Computed values

Calculations on CsRbLi4P2 in Pmm2, no. 25 with r2SCAN (remark: doubtful) yield a m_h* (harmonic average over directions) of 0.560 m_0.
With r2SCAN, we obtain for Al2S2Se in Cc, no. 9 (constrained to the Ga2S2Se lattice) (remark: doubtful: two programs disagree under PBEsol) a ⟨d_NN⟩ of 2.252 Å.
With r2SCAN+rVV10, we obtain for Ti4O in Pm-3m a formation energy of -1.23 eV/atom.
With MACE-MPA-0 (machine-learned potential), we obtain for Ru7Ir in Fmm2 a bulk elastic modulus of 370 GPa.
With PBEsol, we obtain for LuPdSi in P63/mmc, no. 194 a bulk elastic modulus of 122 GPa.
With r2SCAN, we obtain for Au3Cu5 in Cmmm, no. 65 (under biaxial strain of +2.4% in the (001) plane) a DOS within ~0.2 eV of E_F of 0.254 states/eV per atom, an energy difference ΔE with respect to the unstrained lattice of 5.409 meV per atom and a mean biaxial stress (tension positive) of 2.136 GPa.
With r2SCAN+rVV10, we obtain for GaInNAs in Pmn21, no. 31 a formation energy of -0.29 eV/atom.
Calculations on Mg3CdHg2Te6 in C2/m with HSE06 yield a computed E_g (direct) of 1.759 eV.
Calculations on Na2KPS4 in I-42m, no. 121 with LDA yield an electron band mass of 0.60 m_0.
Calculations on NaRhCl6 in R-3, no. 148 with HSE06 yield an atomic volume of 23.9 Å³/atom.
Calculations on WAs2 in C2/m, no. 12 (under biaxial strain of +2.4% in the (010) plane) with PBEsol yield a DOS within ~0.2 eV of E_F of 0.432 states/eV per atom, an energy difference ΔE with respect to the unstrained lattice of 19.75 meV per atom and a mean biaxial stress (tension positive) of 7.279 GPa.
Calculations on InAl3As2Sb2 in Pm, no. 6 with PET-OMAD-S (machine-learned potential) yield a formation energy of -0.22 eV/atom.
Calculations on W2TiMoSe8 in Pmm2, no. 25 (+2.25% shear, axes [010] and [100]) with rVV10 yield a lowest zone-center optical phonon frequency (negative if imaginary) of 19.53 cm-1.
Calculations on Ti2Ru3RhAl2 in I-4m2, no. 119 with HSE06 yield a DOS within ~0.2 eV of E_F of 0.348 states/eV per atom.
With optB88-vdW, we obtain for Cd2Hg3Te5 in R3m an atomic volume of 37.0 Å³/atom.
With B3LYP, we obtain for Al2NP in Pmc21, no. 26 a computed energy band gap of 2.01 eV.